Computed values

r2SCAN+rVV10 run on triclinic RaAl2(CO3)2(OH)4·3H2O in No. 2 finished: electrons per atom (filled shells, O 2p) = 5.0, band centre from the valence band top (filled shells, O 2p) = -2.97 eV